{"compound": "Rh(EtCp)(cod) adsorbed on Rh(211) precovered with 7.9 O per nm²", "system": "1.78 nm² cell, cod: 1,5-cyclooctadiene", "method": "rev-vdW-DF2", "shortest C–Rh bond length between adsorbate and surface [Å]": 2.21, "longest intra-adsorbate C-C bond length [Å]": 1.54, "longest Rh-C bond length in the adsorbate [Å]": 2.33}